When TiRu2O7 in Pnna is calculated with r²SCAN+rVV10, the magnetic moment per atom is 0.0 Bohr magnetons per atom.

We ran G₀W₀@r²SCAN on BaS3O9 in Imm2, #44 and found that its min. Eg^dir (G0W0, r2SCAN start) is 6.92 eV and its lowest direct bandgap relative to the fundamental bandgap (one-shot GW from r2SCAN) is 0.03 eV.

When 4H-Ge is calculated with G₀W₀@HSE06 with spin-orbit coupling, the E_inv (G0W0, negative for inverted bands) is 0.60 eV, the classification margin from one-shot GW is 0.60 eV and the lasting inversion energy from one-shot GW is 0.60 eV.

We ran r2SCAN on ScNi2Al2Si in Pmmn and found that its magnetic moment per atom is 0.0 Bohr magnetons per atom.

We ran r²SCAN+rVV10 on Sn3NbTe5 in Cmcm, #63 and found that its ΔEf is -0.1 eV atom⁻¹.

We ran r2SCAN on YPdRuO5 in P21/m, #11 and found that its max. atomic moment is 1.41 μ_B, its saturation magnetic polarisation Js is 0.00 T and its ferromagnetic stabilization energy relative to the lowest competing magnetic order is -89 meV per magnetic atom.

We ran the RPA on two polymorphs on LaMoN3 in C2/c, #15 and found that its RPA correction to the energy difference E − E_start is 0.0 meV per atom and its energy with respect to the starting phase in the random-phase approximation is 0.0 meV per atom.

When the (310) surface of Tl2GeS3 in Cmc21 is calculated with r2SCAN (remark: perhaps lowered by a distortion), the surface energy σ is 0.1 J m-2.

We ran r²SCAN+rVV10 on HfIrSiTe6 in P312, #149 and found that its magnetic moment per atom is 0.0 Bohr magnetons per atom.

We ran r²SCAN+DMFT at 600 K with a fixed double counting, paramagnetic on NbV3Cr4Al4 in P-3m1, #164 and found that its band gap of the paramagnetic state from DMFT is 0.0 eV, its DMFT instantaneous local magnetic moment is 2.87 μ_B and its local magnetic moment at long times in dynamical mean-field theory is 2.22 μ_B.

We ran r²SCAN+rVV10 on K3InAs2 in Ibam, #72 and found that its D_calc is 3.21 g/cm^3, its energy relative to the most stable decomposition products is -21 meV per atom and its cohesive energy Ec is 2.53 eV atom⁻¹.

We ran r2SCAN on Ti5C2S in C2/m, #12 and found that its ΔEf is -1.0 eV atom⁻¹.